formula; space group; theory; remark; mixing enthalpy with respect to I41/amd BiVO4 and I41/amd LaVO4 [meV atom⁻¹]
LaBiV2O8; #119; HSE06 hybrid DFT; doubtful: it includes the strain energy of another functional's geometry; 5.450